DFT results

ωB97M-V//r2SCAN+rVV10 run on chlorinated monoclinic HfO₂(1̄11) surface at a Cl coverage of 9.2 nm⁻², ligand transfer Cl* + Al(CH3)3 → CH3* + AlCl(CH3)2, which hands CH3 to a top Hf atom (originally bonded to 4 O and 3 Cl), 1.31 nm^2 surface supercell (remark: r2SCAN+rVV10 missed its lab check on barriers; a lower path may exist; includes the strain of a crowded layer) finished: activation barrier (from the adsorbed state) = 1.38 eV, transition-state energy (relative to the separated reactants) = 0.73 eV, overall barrier (largest rise from any state to a later one, desorption included) = 1.38 eV
transition-state theory on rev-vdW-DF2//r2SCAN+rVV10 run on non-crystalline TiO₂ with 4.1 surface OH groups per square nanometer, tetrakis(dimethylamido)hafnium adsorbed on a full inhibitor layer of aniline (bound by aniline + OH* → C6H6N* + H2O; 2.7 per nm²), less one molecule per cell,, simulation cell cross-section 1.46 nm² (remark: not checked against measurements; one patch of a glass that a learned potential made; with estimated vibrations) finished: Arrhenius activation energy of molecular desorption (250 °C) = 1.86 eV, log10 of the rate constant of molecular desorption in s⁻¹ (150 °C) = 0.8, log10 of the rate constant of molecular desorption in s⁻¹ (250 °C) = 5.0, log10 of the rate constant of molecular desorption in s⁻¹ (350 °C) = 7.9
r2SCAN run on cubic CoSi₂ (Fm3̄m, no. 225), substrate-free layer, 1.23 nm thick, parallel to the (111) plane, 12 atomic layers, Si termination top and bottom, bulk-truncated d12(Si–Co) = 0.77 Å, ordered O adatoms (8.2 nm⁻²) on the top face only (remark: not checked against measurements) finished: adsorption energy per O atom (against ½ O2, negative if bound, without zero-point energy) = -2.57 eV
transition-state theory on optB88-vdW//r2SCAN+rVV10 run on amorphous Si₃N₄ surface with 4.3 NH₂ nm⁻² and 4.3 NH nm⁻², butyl(dimethylamino)dimethylsilane adsorbed, simulation cell cross-section 2.33 nm² (remark: not checked against measurements; one patch of a glass that a learned potential made; the slab has a lower form) finished: Arrhenius activation energy of molecular desorption (250 °C) = 0.93 eV, log10 of the rate constant of molecular desorption in s⁻¹ (150 °C) = 8.1, log10 of the rate constant of molecular desorption in s⁻¹ (250 °C) = 10.2, log10 of the rate constant of molecular desorption in s⁻¹ (350 °C) = 11.7, log10 of the rate constant of molecular desorption in s⁻¹ (450 °C) = 12.7
r2SCAN+rVV10 run on zirconium-alloyed rutile TiO₂ containing 1 Zr in place of Ti per 8 formula units, film orientation: (001), biaxial strain: -2%, SG: C2/m (remark: not checked against measurements) finished: theoretical band gap = 2.35 eV
r2SCAN+rVV10 run on P21/c Hf₀.₅Zr₀.₅O₂ with 9.38% of the cations replaced by Pb, charge-balanced by O vacancies at 4.69% site concentration, stress-free, Zr₁₅Hf₁₄Pb₃O₆₁ SQS supercell, one configuration finished: effective coordination number of O = 3.2, mean bond length of O = 2.131 Å
r2SCAN run on Si-terminated fluorite CoSi2(111) / C54 TiSi2(001) junction, bottom → top, 7:4 surface cells, max. strain 2.3%, θ = 10° between close-packed rows of successive crystals, axes a < b < c (remark: an idealized interface) finished: interlayer spacing (between the lower CoSi2 and the upper TiSi2) = 1.60 Å, shortest Si-Si distance (between the lower CoSi2 and the upper TiSi2) = 2.39 Å, shortest Si-Ti distance (between the lower CoSi2 and the upper TiSi2) = 2.45 Å, shortest Co-Si distance (between the lower CoSi2 and the upper TiSi2) = 2.26 Å, shortest Co-Ti distance (between the lower CoSi2 and the upper TiSi2) = 2.67 Å
r2SCAN-D4//ωB97X-D3(BJ) run on the reactant complex of the gas-phase ligand exchange ScCl3 + SiH2I2 → ScCl2I + SiH2ClI, singlet (remark: not checked against measurements) finished: enthalpy at 298 K relative to the separated reactants = -66.4 kJ/mol
r2SCAN with semicore states run on amorphous indium gallium oxide with an atomic In:Ga ratio of 1:5, O atom (bonded to 1 In and 2 Ga at 1.83 to 2.12 Å), defect-free, melt-quenched sample 1 (remark: such values missed their lab check; a learned potential made the glass) finished: quadrupole coupling C_Q of ¹⁷O = 5.46 MHz
HSE06 run on H interstitial near the amorphous Al₂O₃/amorphous InGaZnO₄ interface, 2.1 Å deep in the amorphous InGaZnO₄ measured from interface #1, number of bonds: 1 to O for charge +1 e, 1 to Zn for charge -1 e (remark: one site in one model; one charge is only metastable; this method missed its lab check) finished: transition level above valence band of amorphous InGaZnO4 (+1/0) = 6.09 eV, transition level below conduction band of amorphous InGaZnO4 (+1/0) = -3.47 eV, transition level above valence band of amorphous Al2O3 (+1/0) = 5.68 eV, transition level below conduction band of amorphous Al2O3 (+1/0) = -0.24 eV, transition level above valence band of amorphous InGaZnO4 (+1/-1) = 3.91 eV, transition level below conduction band of amorphous InGaZnO4 (+1/-1) = -1.28 eV
transition-state theory on optB88-vdW//r2SCAN+rVV10 run on non-crystalline Al₂O₃ with 7.2 surface OH groups per square nanometer, reaction MoCl5 → MoCl4* + Cl* at a full inhibitor layer of ethanethiol (bound by EtSH + OH* → C2H5S* + H2O; 4.5 per nm²), cell footprint 1.11 nm², gas pressure set to 10 Pa (remark: not checked against measurements; a surface atom is drawn up, over an unknown barrier; from a constrained structure, not a true saddle; one patch of a glass that a learned potential made; the product can fall back, so it assumes a further step that takes 1 s; the slab has a lower form; with estimated vibrations) finished: log10 of the net rate per site in s⁻¹, ignoring competing reactions (250 °C) = -12.6, log10 of the net rate per site in s⁻¹, ignoring competing reactions (400 °C) = -11.6, log10 of the net rate per site in s⁻¹, ignoring competing reactions (550 °C) = -12.0
RPBE//rev-vdW-DF2 run on loss of one H atom from adsorbed CH₂CHCH to the surface, forming CHCHCH* and H*, on Si-terminated TaSi₂(101̄2) (remark: not checked against measurements) finished: reaction energy (each species adsorbed separately) = -0.32 eV
HSE06 ΔSCF on r2SCAN+rVV10 geometries run on gaseous 1-methylcyclopentadiene (MeCpH), C atom (bonded to H and 2 C; C-C 1.35 to 1.46 Å; the higher in binding energy of 2 such), isolated gas-phase molecule finished: core-level C 1s binding energy (from the vacuum level, calibrated to one measured line) = 290.20 eV, core-level C 1s binding-energy shift (relative to C bonded to 4 H in gaseous CH4) = -0.65 eV
r2SCAN run on the Σ19 (116)[1-10] symmetric tilt grain boundary in fcc Cu (remark: this method missed its lab check; may include another fault beside the boundary; a lower structure may exist; may depend on the cell's size) finished: grain boundary energy = 0.765 J/m², excess volume per area = 0.17 Å
HISS run on alpha-quartz O₂Si, aluminum substituting for silicon, total magnetic moment 1 μB for q = 0 and 0 μB for q = -1 (remark: such values missed their lab check) finished: relaxation energy (charge 0, from the geometry of charge -1) = 1.22 eV, Huang Rhys factor (charge 0, from the geometry of charge -1) = 24, effective phonon energy (charge 0, along the 0/-1 configuration coordinate) = 42 meV, relaxation energy (charge -1, from the geometry of charge 0) = 1.77 eV, Huang Rhys factor (charge -1, from the geometry of charge 0) = 29, effective phonon energy (charge -1, along the 0/-1 configuration coordinate) = 54 meV
RPBE at r2SCAN's lattice run on GaN, phosphorus–calcium complex (P_N–Ca_Ga), charge +1, C1 symmetry, local vibrational mode: the highest of 3, in a phonon gap (remark: its lab check passed, but had no case like this) finished: harmonic wavenumber = 486 cm-1
r2SCAN on r2SCAN+rVV10 geometries run on bare amorphous InGaZnO4, O atom (in ClMoO2; bonded to Mo) of reacted MoO2Cl2 (split into ClMoO2 (on Ga and O) and Cl (on Zn)), coverage 0.86 per nm² (remark: one small patch, and a learned potential made the glass; other products may be lower) finished: Bader charge of O (ground state) = -0.74 e
HSE06 on r2SCAN geometries run on amorphous indium gallium zinc oxide with an atomic ratio of In:Ga:Zn = 1:2:1, Zn atom (neighbours O at 1.84, 1.91 and 1.99 Å; nearest metal Ga at 2.73 Å; 2.0 Å from the defect) at an O vacancy (charge +1; the missing O was bonded to 1 In, 1 Ga and 1 Zn; nearest metals In at 1.9 Å, Zn at 2.0 Å, Ga at 2.6 Å, Ga at 3.7 Å and Ga at 3.9 Å) (remark: a learned potential made the glass; this form is never the stable one in HSE06) finished: net s spin on the atom (in its PAW sphere) = -0.003 electrons, net p spin on the atom (in its PAW sphere) = 0.009 electrons, net d spin on the atom (in its PAW sphere) = 0.023 electrons
PBE0-D3(BJ)//ωB97X-D3(BJ) run on gas-phase dissociation HfCl4(NCMe) → HfCl3(NCMe) + Cl, NCMe: acetonitrile (remark: not checked against measurements) finished: bond dissociation energy at 0 K = 4.49 eV
r2SCAN-D4//ωB97X-D3(BJ) run on gas-phase ligand-exchange reaction MoF₆ + SiH₂Cl₂ → MoClF₅ + SiH₂ClF (remark: not checked against measurements) finished: reaction enthalpy at 298 K = -16.4 kJ/mol
HSE06 run on 2H-MoTe₂ (P6₃/mmc, no. 194), yttrium substituting for molybdenum (remark: a charge may not be stable; not checked against measurements) finished: transition level above valence band (-2/-3) = 1.14 eV, transition level below conduction band (-2/-3) = 0.07 eV
HSE06 on r2SCAN geometries run on amorphous In-Ga-Zn oxide (In:Ga:Zn = 10:1:1), Ga atom (neighbours O at 1.80, 1.83 and 1.84 Å; nearest metal Ga at 3.06 Å; 1.93 Å from the defect) with the most spin in its sphere at an O vacancy (charge +1; the missing O was bonded to 2 Ga and 1 Zn; nearest metals Ga at 1.8 Å, Ga at 1.9 Å, Zn at 2.1 Å, Ga at 3.2 Å and In at 3.5 Å) (remark: not checked against measurements; a learned potential made the glass; it may ionize in a larger cell; this method's Ga and In couplings were 30 to 70% too small in two measured radicals; the isotropic part lacks core polarization; this form is never the stable one in HSE06) finished: isotropic ⁶⁹Ga hyperfine coupling = 709 MHz, principal ⁶⁹Ga hyperfine value (smallest in size) = 665 MHz, principal ⁶⁹Ga hyperfine value (middle in size) = 668 MHz, principal ⁶⁹Ga hyperfine value (largest in size) = 793 MHz
PBE0-D3(BJ) run on gaseous Ta(iBu)Cl4 finished: dipole moment = 1.90 D, HOMO energy = -8.40 eV, theoretical HOMO-LUMO gap = 5.25 eV, zero-point energy = 332.3 kJ/mol, standard entropy at 298 K = 501 J/(mol K), harmonic wavenumber of the strongest infrared band = 360 cm-1
r2SCAN run on amorphous indium gallium zinc oxide with an atomic ratio of In:Ga:Zn = 4:2:3, O atom (bonded to 2 In and 1 Zn; 3.95 Å from the defect) at an O vacancy holding one H (charge +1; as H on metal; the missing O was bonded to 1 In, 1 Ga and 2 Zn; nearest metals Ga at 1.7 Å, Zn at 2.1 Å, In at 2.5 Å, Zn at 2.8 Å and Zn at 3.5 Å) (remark: not checked against measurements; a learned potential made the glass; without the cell's charged background, about 0.2 eV higher per unit of positive charge; with the core hole its sign may differ) finished: initial-state O 1s binding-energy shift (relative to its element's mean in the defect-free film) = -0.29 eV, initial-state O 1s binding-energy shift (relative to the same atom without the defect) = -0.01 eV
optB88-vdW//rev-vdW-DF2 run on dissociation of adsorbed SiH₃OH into adsorbed SiH₂OH and H on W(110) (remark: the same calculation in rev-vdW-DF2 missed its lab check; it probably has a faster way to split) finished: activation barrier from the adsorbed reactant = 0.03 eV, energy of the transition state relative to the gas-phase reactant = -2.57 eV
ωB97M-V//ωB97X-D3(BJ) run on gas-phase dissociation 1-C4H8⁺ → C2H5 + C2H3⁺, parent molecule: 1-butene (remark: not checked against measurements) finished: dissociation energy at 0 K = 3.40 eV
HSE06+rVV10 on r2SCAN+rVV10 geometries run on isolated Zn atom on a suspended pristine 1H-MoS₂ monolayer (remark: the same calculation in r2SCAN+rVV10 missed its lab check) finished: binding energy (at its deepest site, against the free atom, positive if bound) = 0.21 eV, energy relative to the free atom (at the transition state for passing through) = 4.79 eV
r2SCAN + Landauer transport run on Σ65 (740)[001] symmetric tilt grain boundary in fcc Ir (remark: this method missed its lab check; may not be converged) finished: specific resistance = 0.545 fΩ m², mean electron reflection probability = 52.7 %, Landauer conductance per area = 0.9673 ×10¹⁵ S/m²
ωB97M-V//ωB97X-D3(BJ) run on gas-phase dissociative ionization e⁻ + TaCpCl4 → TaCpCl3⁺ + Cl + 2 e⁻ (remark: not checked against measurements) finished: thermochemical threshold energy at 0 K = 9.69 eV
r2SCAN ΔSCF on r2SCAN+rVV10 geometries run on hydroxylated wz-ZnO(0001) (5.6 μ-OH nm⁻²), surface Zn atom (bonded to 4 O; 1.2 Å below the adsorbate-free surface's top heavy atom; one of 3 alike) beside the adsorbed product of the step O-H* + GaEt3 → O-GaEt2* + C2H6, adsorbed at an areal density of 0.92/nm² (remark: its lab check passed, but had no case like this; the slab has an unscreened polarization field; the product may have lower forms) finished: final-state (screening) part of the Zn 2p3/2 shift (relative to the substrate's own line) = 0.21 eV
PBEsol run on adsorbate-free Si(001)-(2x1), band of the rock of SiH3 bonded to Sn (2 modes per cell) at the reacting site after the step SiH4(g) → SiH3* + H* (at the two atoms of one dimer (bare Si and bare Sn)), supercell cross-section 2.4 nm² (remark: the product may have lower forms) finished: harmonic wavenumber (intensity-weighted mean) = 452 cm-1
r2SCAN+rVV10 run on Pca2₁ Hf₀.₅Zr₀.₅O₂ with 18.8% Yb on cation sites, compensated by vacancies on 4.69% of O sites, stress-free, Hf₁₃Zr₁₃Yb₆O₆₁ SQS supercell, one configuration (remark: the polar phase is strongly distorted) finished: effective coordination number of O = 3.4, mean bond length of O = 2.150 Å